Computed values

An In atom (bonded to 6 O; 2.65 Å from the defect) at interstitial H (charge -1; as H on metal; nearest metals In at 1.9 Å, In at 2.0 Å, In at 2.6 Å, In at 3.2 Å and In at 3.5 Å) in amorphous In-Zn-O with In:Zn = 1:1 was studied in r2SCAN (remark: not checked against measurements; a learned potential made the glass; usually not the lowest form at this charge; without the cell's charged background, about 0.2 eV higher per unit of positive charge; with the core hole its sign may differ), where its initial-state In 1s binding-energy shift (relative to its element's mean in the defect-free film) equals -0.04 eV and its initial-state In 1s binding-energy shift (relative to the same atom without the defect) equals 0.03 eV.
Within r2SCAN, an In atom (bonded to 5 O; to 6 O without the defect; 2.69 Å from the defect) at an O vacancy holding two H (charge +2; as one H on metal and a hydroxyl; the missing O was bonded to 2 In, 1 Ga and 1 Zn; nearest metals Zn at 1.8 Å, Ga at 1.9 Å, In at 2.8 Å, In at 2.8 Å and In at 3.2 Å) in In-Ga-Zn oxide (amorphous, 3:2:1 metal atomic ratio) (remark: not checked against measurements; a learned potential made the glass; without the cell's charged background, about 0.2 eV higher per unit of positive charge; with the core hole its sign may differ) is found to have an initial-state In 1s binding-energy shift (relative to its element's mean in the defect-free film) of 0.55 eV and an initial-state In 1s binding-energy shift (relative to the same atom without the defect) of 0.24 eV.
Within r2SCAN, an In atom (bonded to 6 O; 2.74 Å from the defect) at interstitial H (charge -1; as H on metal; nearest metals In at 1.8 Å, Ga at 2.1 Å, In at 2.7 Å, In at 2.9 Å and In at 3.3 Å) in amorphous In-Ga-O with In:Ga = 3:1 (remark: not checked against measurements; a learned potential made the glass; usually not the lowest form at this charge; without the cell's charged background, about 0.2 eV higher per unit of positive charge; with the core hole its sign may differ) is found to have an initial-state In 1s binding-energy shift (relative to its element's mean in the defect-free film) of -0.35 eV and an initial-state In 1s binding-energy shift (relative to the same atom without the defect) of -0.17 eV.
Within r2SCAN, an In atom (bonded to 5 O; to 6 O without the defect; 2.48 Å from the defect) at an O vacancy (charge 0; the missing O was bonded to 3 In; nearest metals In at 1.7 Å, In at 2.3 Å, In at 2.5 Å, In at 3.0 Å and In at 3.2 Å) in amorphous In-Zn oxide (In:Zn = 2:1) (remark: not checked against measurements; a learned potential made the glass; the structure isn't a minimum in HSE06; with the core hole its sign may differ) is found to have an initial-state In 1s binding-energy shift (relative to its element's mean in the defect-free film) of 0.24 eV and an initial-state In 1s binding-energy shift (relative to the same atom without the defect) of 0.36 eV.
Within r2SCAN, an In atom (with a share of the trapped electrons; neighbours O at 2.06, 2.19, 2.30 and 2.64 Å; nearest metal In at 2.73 Å; 1.56 Å from the defect) at an O vacancy with one H 2.2 Å away (charge -1; as H on metal; the missing O was bonded to 1 Ga and 2 Zn; the metals nearest to the vacant site are In at 1.6 Å, In at 1.8 Å, Ga at 2.5 Å, Zn at 2.6 Å and Zn at 3.2 Å) in In-Ga-Zn oxide (amorphous, 2:1:3 metal atomic ratio) (remark: not checked against measurements; a learned potential made the glass; the structure isn't a minimum in HSE06; metals trap two of the electrons, and in HSE06 such forms are almost never as stable as charge +1; includes a lasting rearrangement of the glass; without the cell's charged background, about 0.2 eV higher per unit of positive charge; with the core hole its sign may differ) is found to have an initial-state In 1s binding-energy shift (relative to its element's mean in the defect-free film) of 0.43 eV and an initial-state In 1s binding-energy shift (relative to the same atom without the defect) of 0.12 eV.
Within r2SCAN, an In atom (bonded to 5 O; 3.37 Å from the defect) at an O vacancy (charge +2; the missing O was bonded to 3 In; nearest metals In at 2.3 Å, In at 2.4 Å, In at 3.3 Å, In at 3.4 Å and In at 4.0 Å) in In2O3 in the amorphous phase (remark: not checked against measurements; a learned potential made the glass; includes a lasting rearrangement of the glass; without the cell's charged background, about 0.2 eV higher per unit of positive charge; with the core hole its sign may differ) is found to have an initial-state In 1s binding-energy shift (relative to its element's mean in the defect-free film) of 0.01 eV and an initial-state In 1s binding-energy shift (relative to the same atom without the defect) of -0.11 eV.
An In atom (with a share of the trapped electrons; neighbours O at 2.15, 2.17, 2.20, 2.21 and 2.39 Å; nearest metal In at 2.87 Å; 6.51 Å from the defect) at interstitial H (charge -1; as a hydroxyl; nearest metals Ga at 2.4 Å, Ga at 2.4 Å, In at 3.0 Å, In at 3.0 Å and Zn at 3.3 Å) in In-Ga-Zn oxide (amorphous, 3:1:1 metal atomic ratio) was studied in r2SCAN (remark: not checked against measurements; a learned potential made the glass; metals trap two of the electrons, and in HSE06 such forms are almost never as stable as charge +1; includes a lasting rearrangement of the glass; without the cell's charged background, about 0.2 eV higher per unit of positive charge; with the core hole its sign may differ), where its initial-state In 1s binding-energy shift (relative to its element's mean in the defect-free film) equals 0.11 eV and its initial-state In 1s binding-energy shift (relative to the same atom without the defect) equals 0.55 eV.
Within r2SCAN, an In atom (bonded to 5 O; 3.59 Å from the defect) at an O vacancy with one H 2.9 Å away (charge -1; as H on metal; the missing O was bonded to 3 In and 1 Zn; the metals nearest to the vacant site are In at 1.9 Å, In at 2.1 Å, Zn at 2.2 Å, In at 2.2 Å and In at 3.6 Å) in In-Ga-Zn oxide (amorphous, 4:1:1 metal atomic ratio) (remark: not checked against measurements; a learned potential made the glass; it may ionize in a larger cell; metals trap two of the electrons, and in HSE06 such forms are almost never as stable as charge +1; without the cell's charged background, about 0.2 eV higher per unit of positive charge; with the core hole its sign may differ) is found to have an initial-state In 1s binding-energy shift (relative to its element's mean in the defect-free film) of 0.24 eV and an initial-state In 1s binding-energy shift (relative to the same atom without the defect) of 0.16 eV.
An In atom (bonded to 5 O; 3.42 Å from the defect) at interstitial H (charge -1; as H on metal; nearest metals Ga at 1.5 Å, Ga at 2.3 Å, Ga at 2.9 Å, Ga at 3.3 Å and In at 3.4 Å) in amorphous In-Ga-O with In:Ga = 1:5 was studied in r2SCAN (remark: not checked against measurements; a learned potential made the glass; usually not the lowest form at this charge; without the cell's charged background, about 0.2 eV higher per unit of positive charge; with the core hole its sign may differ), where its initial-state In 1s binding-energy shift (relative to its element's mean in the defect-free film) equals 0.03 eV and its initial-state In 1s binding-energy shift (relative to the same atom without the defect) equals 0.24 eV.
Within r2SCAN, an In atom (bonded to 5 O and 1 H; to 6 O without the defect; 2.23 Å from the defect) at an O vacancy holding one H (charge -1; as H on metal; the missing O was bonded to 4 In; nearest metals In at 2.0 Å, In at 2.2 Å, In at 2.4 Å, In at 2.6 Å and Ga at 3.4 Å) in amorphous In-Ga-O with In:Ga = 2:1 (remark: not checked against measurements; a learned potential made the glass; it may ionize in a larger cell; metals trap two of the electrons, and in HSE06 such forms are almost never as stable as charge +1; includes a lasting rearrangement of the glass; without the cell's charged background, about 0.2 eV higher per unit of positive charge; with the core hole its sign may differ) is found to have an initial-state In 1s binding-energy shift (relative to its element's mean in the defect-free film) of 0.36 eV and an initial-state In 1s binding-energy shift (relative to the same atom without the defect) of 0.43 eV.
Within r2SCAN, an In atom (bonded to 5 O; 2.86 Å from the defect) at interstitial H (charge +1; as a hydroxyl; nearest metals Ga at 2.2 Å, Ga at 2.4 Å, Ga at 2.5 Å, In at 2.9 Å and Ga at 3.3 Å) in amorphous In-Ga-O with In:Ga = 1:2 (remark: not checked against measurements; a learned potential made the glass; without the cell's charged background, about 0.2 eV higher per unit of positive charge; with the core hole its sign may differ) is found to have an initial-state In 1s binding-energy shift (relative to its element's mean in the defect-free film) of 0.13 eV and an initial-state In 1s binding-energy shift (relative to the same atom without the defect) of 0.14 eV.
An In atom (bonded to 5 O; to 6 O without the defect; 2.45 Å from the defect) at an O vacancy (charge 0; the missing O was bonded to 3 In; nearest metals In at 1.8 Å, In at 1.9 Å, In at 2.4 Å, Zn at 3.0 Å and In at 3.8 Å) in amorphous In-Zn-O with In:Zn = 5:1 was studied in r2SCAN (remark: not checked against measurements; a learned potential made the glass; with the core hole its sign may differ), where its initial-state In 1s binding-energy shift (relative to its element's mean in the defect-free film) equals 0.35 eV and its initial-state In 1s binding-energy shift (relative to the same atom without the defect) equals 0.34 eV.